Calculated properties

| compound | symmetry | system | method | remark | result | experimental value |
|---|---|---|---|---|---|---|
| AlBN2 | R3m | - | r2SCAN meta-GGA | - | computed Eg^dir 4.619 eV | - |
| C4H9NO4Se | Pc | at 3 GPa | HSE06+D3 | - | average volume per atom 8.6 Å³/atom | - |
| Mg2YAsO6 | R3 | R3 order with 23% unlike pairs | HSE06 hybrid DFT | - | computed bandgap energy 5.70 eV | - |
| ScGaMgO4 | R3m | - | r2SCAN meta-GGA | - | me* 0.44 m_e | - |
| monoclinic Pt3Si | - | -1% biaxial strain in the (100) plane | r2SCAN+D3(BJ)-ATM | - | DOS near EF (about ±0.2 eV) 0.189 states/eV per atom; energy relative to the unstrained structure 2.952 meV atom⁻¹; average of the two in-plane principal stresses (tension taken as positive) -3.199 GPa | - |
| In2W3O12 (indium(III) tungstate) | Pbcn | +3% biaxial strain in the (001) plane, other dimensions held | DD-RSH-CAM | - | computed Eg^dir 8.297 eV | - |
| orthorhombic dibismuth triselenide | Pnma | -1.5% biaxial strain in the (001) plane | PBEsol+D3(BJ) | - | computed bandgap energy 1.01 eV | unstrained Bi2Se3 (tetradymite, R-3m): band gap 0.27 eV (298 K) |
| CrNi12Sn3 | P4/mmm | - | r2SCAN meta-GGA | doubtful: it includes the strain energy of another functional's geometry | heat of formation -0.09 eV per atom | - |
| U2CoPtSn | Pmc21 | - | PET-OMat-S (machine-learned potential) | doubtful: it relaxed to a cell whose proportions differ from the given one's by over 8% | average volume per atom 20.3 Å³/atom | - |
| AgPd5Cd2 | I4/mmm | - | DFT (PBEsol) | - | average volume per atom 15.7 Å³/atom | - |
| BiSF | P63mc | - | PET-MAD-S 1.6+D3(BJ) (machine-learned potential) | - | average volume per atom 21.4 Å³/atom | - |
| ZrPt7 | Fm-3m | - | r2SCAN+rVV10 | - | DOS near EF (about ±0.2 eV) 0.967 states/eV per atom | - |
| TaWIr3Co3 | Amm2 | at 10 GPa | PET-OMat-S (machine-learned potential) | - | average volume per atom 13.1 Å³/atom | - |
| YTiF6 | Fm-3m | - | SevenNet-l3i5 (machine-learned potential) | - | lowest ω_opt(Γ) (< 0 if imaginary) 23.61 cm⁻¹ | - |
| Sr4Ru2CoNiSi4 | Fmm2 | - | r2SCAN meta-GGA | - | lattice parameter a 8.071 Å; b-axis lattice constant 8.074 Å; c-axis lattice parameter 17.79 Å; density ρ 4.485 g/cc; mean NN distance 2.604 Å | - |
| Fe3Co5Pd2 | P3m1 | - | EAM (force field) | without LO-TO splitting | highest optical phonon frequency at Γ 303 cm⁻¹ | - |